DFT results

LAK predicts that O substituting for N (next to 3 Al and 1 In) in InAlN2 [P3m1] (1 in 18) (remark: doubtful: it includes the strain energy of another functional's geometry) has a substitution energy E_sub of -1.3 eV. GGA-PBE predicts that the orthorhombic Ti2HfCN2 (010) surface [Immm, No. 71] (thickness t = 6.7 Å) has a mean nearest-neighbour (NN) spacing of 2.137 angstrom, a slab thickness d between the centres of the outermost atoms of 4.533 angstrom and a shortest interatomic distance d_min of 2.056 angstrom. r²SCAN+D3(BJ) predicts that monoclinic Ga4PAs2Sb [Cm, No. 8] (remark: doubtful: it includes the strain energy of another functional's geometry) has an enthalpy of formation of -0.4 eV atom⁻¹. r²SCAN predicts that a vanadium-on-titanium substitution (3-fold site) in alpha-titanium aluminium carbide 312 (1 of 24 replaced) has a unit-cell parameter a of 3.064 angstrom, a c-axis lattice parameter of 18.57 angstrom, an average nearest-neighbor distance at the 3-coordinate dopant site of 1.999 angstrom and an atomic volume change ΔΩ/Ω0 of -0.678 %. optB88-vdW gives a nanosheet of rhombohedral Ti2Te2P [R-3m, No. 166] (1 ML) an energy of cleavage of 0.4 J m⁻². HSE06@PBE gives the monoclinic magnesium zinc oxide MgZnO2 (010) surface [Cm, No. 8] (thickness t = 6.6 Å) a calculated Eg of 3.8 eV. Experimentally, Mg0.5Zn0.5O (alloy) has a band gap of 4.5 eV (film). PET-MAD-S 1.6+D3(BJ) (machine-learned potential) gives monoclinic calcium cadmium iodide CaCdI4 [P2/m, No. 10] a frequency of the lowest Γ-point optical mode (negative values denote imaginary frequencies) of 45.78 cm-1. GGA-PBE gives the (110) surface of LuScP2 [P4/mmm] (10.9 Å film) a conduction band minimum below the vacuum level of 4.2 eV. revPBE gives orthorhombic hafnium titanium silicide HfTiSi4 [Amm2, No. 38] (remark: doubtful: it includes the strain energy of another functional's geometry) an enthalpy of formation of -0.5 eV atom⁻¹. vdW-DF predicts that rhombohedral indium gallium sulfide InGaS2 [R3m, No. 160] has a calculated Eg of 0.7 eV. GGA-PBEsol predicts that Cd_{Al} in trigonal GaAlNAs [P3m1, No. 156] (at a (0001) biaxial strain of -1% (ordered structure's axes), site fraction 1/9) (remark: doubtful) has a substitution energy E_sub of 1.9 eV. HSE gives a sheet of GeSb2Se2Te2 [R3m] (2 layers) (remark: doubtful) an IP of 5.9 eV. SCAN predicts that I_{S} in monoclinic Pd2Se3S [P21, No. 4] (1 of 4 replaced) has an average DOS within approximately ±0.4 eV of the Fermi level of 0.301 states/eV per atom. revPBE gives the fcc titanium (001) surface (thickness t = 10.1 Å) a surface energy γ of 1.5 J m⁻². In the lab, Ti (phase not stated) shows a mean surface energy of 1.7 J/m² (high temperature, printed temperature unit doubtful). r²SCAN gives the orthorhombic tin silicide SnSi3 (100) surface [Pmma, No. 51] (hydrogen-terminated film, 7.9 Å thick) (remark: doubtful: it includes the strain energy of another functional's geometry) a surface energy γ relative to the bulk crystal and gas-phase H2 of 0.100 J m⁻². GGA-PBEsol gives monoclinic lanthanum aluminum gallium oxide La2AlGaO6 [C2/m, No. 12] an enthalpy of formation of -3.1 eV atom⁻¹. MACE-MPA-0 (machine-learned potential) gives monoclinic indium gallium aluminum nitride InGaAl4N6 [Cm, No. 8] an enthalpy of formation of -1.0 eV atom⁻¹. GGA-PBEsol gives Fe_{Mn} in hexagonal manganese diboride (MnB2) [P6/mmm, No. 191] (1 of 8 replaced) a substitution energy E_sub of 0.7 eV. PBEsol+U gives cubic SrTiO3 [Pm-3m] an incompressibility of 176 GPa. As measured, it has a bulk modulus of 174.2 GPa (cubic perovskite, calculated from measured elastic constants). HSEsol predicts that a neutral Ga vacancy in Al3GaN4 [Pm-3m] (32-atom cell) (remark: doubtful) has a total magnetic moment per cell of 0.500 μ_B and a maximum local spin moment of 0.034 μ_B. DFT-LDA gives Fe substituting for Ru in TiNbRu2 [Fm-3m] (1 in 16) (remark: doubtful) an average DOS within approximately ±0.4 eV of the Fermi level of 0.816 states/eV per atom and a spin polarization near the Fermi level of 8.29 %. PBE+D3(BJ) gives tetragonal BiAsF10 [P4/m, No. 83] (remark: doubtful: the cell and its end members may not have kept one structure) an enthalpy of mixing ΔH_mix from the I4/m end members BiF5 and AsF5 of 32.51 meV atom⁻¹. WC predicts that the (010) surface of BaSbCl [Cc] (5.3 Å film) (remark: doubtful: it includes the strain energy of another functional's geometry) has a surface energy γ of -0.1 J m⁻². HSE06@PBE gives a neutral Al interstitial in GaAlN2 [P3m1] (36-atom cell) a calculated largest eigenvalue gap in the neighborhood of the Fermi level of 1.610 eV, a calculated highest occupied to lowest unoccupied eigenvalue gap of 0.976 eV, a total magnetic moment per cell of 1 μ_B and a maximum local spin moment of 0.154 μ_B.